{"compound": "Ni3PdGe4", "space_group": "Pm", "method": "PBE", "enthalpy of formation [eV per atom]": -0.28}
{"compound": "orthorhombic InScAl2O6", "space_group": "Imm2", "method": "LDA", "remark": "doubtful: it includes the strain energy of another functional's geometry", "enthalpy of formation [eV per atom]": -3.07}
{"compound": "hexagonal HfSiC2", "space_group": "P6_3mc", "method": "PBE", "enthalpy of formation [eV per atom]": -0.07}
{"compound": "In2TeSe", "space_group": "R3m", "method": "PET-OMat-S+D3(BJ) (machine-learned potential)", "enthalpy of formation [eV per atom]": -0.37}
{"compound": "rhombohedral Cd4SSeTe2", "space_group": "R3m", "method": "PBE", "enthalpy of formation [eV per atom]": -0.51}
{"compound": "tetragonal MnFeSe2", "space_group": "P-4m2", "method": "LDA", "remark": "doubtful", "enthalpy of formation [eV per atom]": -0.32}
{"compound": "tetragonal Ba2ZrTiO6", "space_group": "P4/mmm", "method": "PBE", "enthalpy of formation [eV per atom]": -3.18}
{"compound": "monoclinic Pb4S2SeTe", "space_group": "Pm", "method": "r2SCAN", "remark": "doubtful: it includes the strain energy of another functional's geometry", "enthalpy of formation [eV per atom]": -0.59}
{"compound": "orthorhombic Zr2SiGe", "space_group": "Pmmm", "method": "PET-OMAD-S (machine-learned potential)", "enthalpy of formation [eV per atom]": -0.64}
{"compound": "In3As2Sb", "space_group": "Cm", "method": "r2SCAN+D4", "remark": "doubtful: it includes the strain energy of another functional's geometry", "enthalpy of formation [eV per atom]": -0.30}
{"compound": "orthorhombic TaNbO5", "space_group": "Pmn2_1", "method": "LAK", "remark": "doubtful: it includes the strain energy of another functional's geometry", "enthalpy of formation [eV per atom]": -3.02}
{"compound": "SrZnAsF", "space_group": "P4/nmm", "method": "SevenNet-0+D3(BJ) (machine-learned potential)", "enthalpy of formation [eV per atom]": -1.92}
{"compound": "WTaNbC3", "space_group": "P3m1", "method": "PBE", "remark": "doubtful: it includes the strain energy of another functional's geometry", "enthalpy of formation [eV per atom]": -0.36}
{"compound": "orthorhombic Cu2GaAl3", "space_group": "Pmmm", "method": "PBEsol", "remark": "doubtful: it includes the strain energy of another functional's geometry", "enthalpy of formation [eV per atom]": -0.01}
{"compound": "trigonal InGa4AlP6", "space_group": "P3m1", "method": "PET-MAD-S 1.6 (machine-learned potential)", "enthalpy of formation [eV per atom]": -0.50}
{"compound": "orthorhombic W5HfSi9", "space_group": "Fmm2", "method": "LDA", "remark": "doubtful: it includes the strain energy of another functional's geometry", "enthalpy of formation [eV per atom]": -0.29}
{"compound": "monoclinic Pt4SiGe3", "space_group": "Pm", "method": "revPBE", "remark": "doubtful: it includes the strain energy of another functional's geometry", "enthalpy of formation [eV per atom]": -0.50}
{"compound": "Na2CoRe2O8", "space_group": "P-1", "method": "PBE+U", "enthalpy of formation [eV per atom]": -1.91}
{"compound": "Zr4ZnPbC2", "space_group": "P-6m2", "method": "PBEsol", "remark": "doubtful: it includes the strain energy of another functional's geometry", "enthalpy of formation [eV per atom]": -0.66}
{"compound": "orthorhombic Cs2SnAs2", "space_group": "Ibam", "method": "PET-MAD-S 1.6 (machine-learned potential)", "enthalpy of formation [eV per atom]": -0.58}
{"compound": "Cu2TaCo3", "space_group": "Cm", "method": "LDA", "remark": "doubtful: it includes the strain energy of another functional's geometry", "enthalpy of formation [eV per atom]": 0.06}
{"compound": "monoclinic CdZn3O4", "space_group": "Cm", "method": "PBE", "remark": "doubtful: it includes the strain energy of another functional's geometry", "enthalpy of formation [eV per atom]": -1.28}
{"compound": "orthorhombic Ge2BiSb3Te8", "space_group": "C222", "method": "optB88-vdW", "enthalpy of formation [eV per atom]": 0.00}
{"compound": "TaNbRu6", "space_group": "P4/mmm", "method": "r2SCAN", "enthalpy of formation [eV per atom]": -0.18}